Calculated properties

We ran TM on Hf$_{2}$TiMoN$_{2}$ [Amm2, #38] and found that its density of states within about 0.2 eV of the Fermi level is 0.519 states/eV per atom. When Sc$_{3}$Ru$_{3}$Ge$_{2}$Si(10$\bar{1}$0) surface [P$\bar{6}$2m, #189] (slab thickness = 6.0 Å) is calculated with vdW-DF2, the density of states within about 0.2 eV of the Fermi level is 0.852 states/eV per atom. When a (110) film of Sc3RuAg2 (about 9 Å thick (on the ordered crystal's own axes), with Cu for the outermost Ag) is calculated with PBEsol, the density of states within about 0.2 eV of the Fermi level is 0.856 states/eV per atom. When CaMg$_{5}$Y$_{4}$ [P4/mmm, #123] is calculated with r²SCAN, the density of states within about 0.2 eV of the Fermi level is 0.981 states/eV per atom. When LaInO(100) surface [P4/nmm, #129] (slab thickness = 8.1 Å) is calculated with PBEsol (remark: doubtful), the density of states within about 0.2 eV of the Fermi level is 0.701 states/eV per atom. We ran GAM on MgTiAuAg(110) surface [F$\bar{4}$3m, #216] (slab thickness = 9.1 Å) and found that its density of states within about 0.2 eV of the Fermi level is 0.936 states/eV per atom. We ran r²SCAN on CaPt$_{2}$In(10$\bar{1}$0) surface [P6$_{3}$/mmc, #194] (slab thickness = 3.9 Å) (remark: doubtful) and found that its density of states within about 0.2 eV of the Fermi level is 0.572 states/eV per atom. When NbW2Mo3 [Cmmm] is calculated with r²SCAN+SOC, the density of states within about 0.2 eV of the Fermi level is 0.441 states/eV per atom. We ran PBEsol on the (010) surface of LaCo2Ga5 [Immm] (13.7 Å film) and found that its density of states within about 0.2 eV of the Fermi level is 0.537 states/eV per atom. We ran HSE06 on the (100) surface of TiV2N [P4/nmm] (4.5 Å film) and found that its density of states within about 0.2 eV of the Fermi level is 0.480 states/eV per atom. When Zr$_{3}$CoNi$_{2}$Al$_{3}$(10$\bar{1}$0) surface [P$\bar{6}$2m, #189] (slab thickness = 11.7 Å) is calculated with r²SCAN+rVV10, the density of states within about 0.2 eV of the Fermi level is 0.725 states/eV per atom. When LaAuAgGe$_{2}$(100) surface [I$\bar{4}$m2, #119] (slab thickness = 6.5 Å) is calculated with PBEsol, the density of states within about 0.2 eV of the Fermi level is 0.588 states/eV per atom. We ran PBEsol on the (110) surface of AgCuSn [F-43m] (4.3 Å film) and found that its density of states within about 0.2 eV of the Fermi level is 0.675 states/eV per atom. We ran HSE06 on Co$_{5}$PdNi$_{6}$(010) surface [Cmmm, #65] (slab thickness = 15.7 Å) and found that its density of states within about 0.2 eV of the Fermi level is 0.209 states/eV per atom and its largest spin moment on one atom is 2.317 μB. We ran r²SCAN on MnRhP(010) surface [Pnma, #62] (slab thickness = 7.2 Å) and found that its density of states within about 0.2 eV of the Fermi level is 0.598 states/eV per atom, its spin polarisation near the Fermi level is 3.63 % and its largest spin moment on one atom is 3.989 μB. When RhGa$_{3}$(100) surface [P4$_{2}$/mnm, #136] (slab thickness = 6.5 Å) is calculated with HSE06, the density of states within about 0.2 eV of the Fermi level is 0.370 states/eV per atom. When a (100)-oriented slab of Pd$_{7}$Ni$_{5}$ (~11 Å thick) is calculated with HSE06, the density of states within about 0.2 eV of the Fermi level is 0.317 states/eV per atom, the spin polarisation near the Fermi level is -29.38 % and the largest spin moment on one atom is 1.423 μB. When HfTa$_{6}$Mo$_{2}$ [C2/m, #12] is calculated with rev-vdW-DF2, the density of states within about 0.2 eV of the Fermi level is 1.003 states/eV per atom. We ran PBEsol on Ta$_{2}$W$_{4}$Mo(010) surface [Cm, #8] (slab thickness = 11.2 Å) and found that its density of states within about 0.2 eV of the Fermi level is 0.668 states/eV per atom. When a sheet of Sc4C2F3 [P-3m1] (1 layer) is calculated with rVV10, the density of states within about 0.2 eV of the Fermi level is 0.361 states/eV per atom. We ran PBEsol on the (100) surface of Cu5Sn [Cmmm] (5.7 Å film) and found that its density of states within about 0.2 eV of the Fermi level is 0.397 states/eV per atom. When a (110)-oriented Pd2SnTb surface [Fm-3m, No. 225] (4.7 Å film) is calculated with PBEsol (remark: doubtful), the density of states within about 0.2 eV of the Fermi level is 2.376 states/eV per atom. We ran r²SCAN on a (101)-oriented slab of MoCr$_{8}$ (thickness ≈ 8 Å, indexed as {310} in the underlying cubic cell, Fe substituted for the outermost Cr) (remark: doubtful) and found that its density of states within about 0.2 eV of the Fermi level is 0.939 states/eV per atom, its spin polarisation near the Fermi level is -5.59 % and its largest spin moment on one atom is 2.841 μB. When a (110) film of Nb8Pt (about 14 Å thick) is calculated with PBEsol, the density of states within about 0.2 eV of the Fermi level is 1.056 states/eV per atom.